orthorhombic YPt2Sn in Cmcm
functional: r²SCAN
volume per atom: 20.2 Å3/atom